First-principles data

Task: estimate the DFT (r2SCAN) result for MnFe5 (space group Amm2).
Answer: shortest Fe–Fe bond length 2.46 angstrom and shortest Mn–Mn bond length 2.46 angstrom

Task: estimate the DFT (r2SCAN) result for CaAg10Zn2 (space group Fmmm).
Answer: shortest Ag–Ag bond length 2.67 angstrom, Ag–Zn nearest-neighbor distance 2.67 angstrom, shortest Zn–Zn bond length 2.67 angstrom and Ca–Ag nearest-neighbor distance 3.31 angstrom

Q: What does DFT (r2SCAN) give for CoRh2Ir9 (space group P4/mmm)?
A: The Co–Ir nearest-neighbor distance is 2.68 angstrom, the shortest Ir–Ir bond length is 2.68 angstrom and the Rh–Ir nearest-neighbor distance is 2.70 angstrom.

Task: estimate the DFT (r2SCAN) result for MnCu14In (space group Amm2).
Answer: shortest Cu–Cu bond length 2.48 angstrom, Cu–In nearest-neighbor distance 2.57 angstrom and Mn–Cu nearest-neighbor distance 2.58 angstrom

Task: estimate the r2SCAN+rVV10 result for Sr3TlBi2 (space group Immm).
Answer: Sr–Bi nearest-neighbor distance 3.40 angstrom and Sr–Tl nearest-neighbor distance 3.45 angstrom

Task: estimate the DFT (r2SCAN) result for NpH3 (space group P63/mmc).
Answer: shortest H–H bond length 2.11 angstrom and Np–H nearest-neighbor distance 2.17 angstrom

Task: estimate the r2SCAN+rVV10 result for KBr·H2O (space group Pmma).
Answer: O–H nearest-neighbor distance 0.98 angstrom, H–Br nearest-neighbor distance 2.36 angstrom and K–O nearest-neighbor distance 2.73 angstrom

Q: What does DFT (r2SCAN) give for La2ThPaN4 (space group P2/m)?
A: The Pa–N nearest-neighbor distance is 2.35 angstrom, the Th–N nearest-neighbor distance is 2.51 angstrom and the La–N nearest-neighbor distance is 2.67 angstrom.

Q: What does r2SCAN+rVV10 give for TcI2F2 (space group Immm)?
A: The Tc–F nearest-neighbor distance is 1.92 angstrom and the Tc–I nearest-neighbor distance is 2.66 angstrom.

Task: estimate the r2SCAN+rVV10 result for Cs2CuCrSe4 (space group Fddd).
Answer: Cr–Se nearest-neighbor distance 2.28 angstrom, Cu–Se nearest-neighbor distance 2.39 angstrom and Cs–Se nearest-neighbor distance 3.58 angstrom

Task: estimate the r2SCAN+rVV10 result for C24H46Cl2P2Pd (space group P-1).
Answer: C–H nearest-neighbor distance 1.09 angstrom, C–P nearest-neighbor distance 1.83 angstrom, Pd–Cl nearest-neighbor distance 2.32 angstrom and Pd–P nearest-neighbor distance 2.32 angstrom

Task: estimate the r2SCAN+U result for CoPt3O6 (space group Cmmm).
Answer: Pt–O nearest-neighbor distance 1.97 angstrom and Co–O nearest-neighbor distance 2.17 angstrom

Task: estimate the DFT (r2SCAN) result for Sr12Au6In (space group Im-3).
Answer: shortest Au–Au bond length 2.83 angstrom, Sr–Au nearest-neighbor distance 3.09 angstrom and Sr–In nearest-neighbor distance 3.91 angstrom

Q: What does DFT (r2SCAN) give for FeAl2S4 (space group I-42m)?
A: The Al–S nearest-neighbor distance is 2.27 angstrom and the Fe–S nearest-neighbor distance is 2.33 angstrom.

Q: What does DFT (r2SCAN) give for V2RuGe (space group Ama2)?
A: The shortest V–V bond length is 2.34 angstrom, the V–Ru nearest-neighbor distance is 2.36 angstrom and the Ru–Ge nearest-neighbor distance is 2.61 angstrom.

Task: estimate the r2SCAN+rVV10 result for C24H16O4 (space group C2).
Answer: C–H nearest-neighbor distance 1.08 angstrom, C–O nearest-neighbor distance 1.22 angstrom and shortest C–C bond length 1.36 angstrom

Q: What does DFT (r2SCAN) give for MnRh5 (space group Cmmm)?
A: The Mn–Rh nearest-neighbor distance is 2.68 angstrom and the shortest Rh–Rh bond length is 2.68 angstrom.

Task: estimate the DFT (r2SCAN) result for Hf2Rh4Pt2B (space group I4/mmm).
Answer: Rh–B nearest-neighbor distance 2.06 angstrom, Pt–B nearest-neighbor distance 2.07 angstrom and Hf–Rh nearest-neighbor distance 2.84 angstrom

Q: What does r2SCAN+rVV10 give for La8As4PS3 (space group R-3m)?
A: The La–P nearest-neighbor distance is 3.00 angstrom, the La–As nearest-neighbor distance is 3.02 angstrom and the La–S nearest-neighbor distance is 3.02 angstrom.

Task: estimate the DFT (r2SCAN) result for PuNH (space group F-43m).
Answer: Pu–H nearest-neighbor distance 2.31 angstrom and Pu–N nearest-neighbor distance 2.31 angstrom

Q: What does DFT (r2SCAN) give for MnRh2Zn6 (space group C2/m)?
A: The shortest Zn–Zn bond length is 2.58 angstrom, the Rh–Zn nearest-neighbor distance is 2.63 angstrom and the Mn–Zn nearest-neighbor distance is 2.65 angstrom.

Task: estimate the DFT (r2SCAN) result for Y4RhGa3 (space group Pmm2).
Answer: Rh–Ga nearest-neighbor distance 2.59 angstrom, shortest Ga–Ga bond length 2.60 angstrom, Y–Rh nearest-neighbor distance 2.94 angstrom and Y–Ga nearest-neighbor distance 3.02 angstrom

Q: What does DFT (r2SCAN) give for NaCaRhH6 (space group F-43m)?
A: The Rh–H nearest-neighbor distance is 1.65 angstrom, the Ca–H nearest-neighbor distance is 2.54 angstrom and the Na–H nearest-neighbor distance is 2.54 angstrom.

Task: estimate the r2SCAN+U result for fresnoite-type Na2VO(P2O7).
Answer: P–O nearest-neighbor distance 1.49 angstrom, V–O nearest-neighbor distance 1.59 angstrom and Na–O nearest-neighbor distance 2.57 angstrom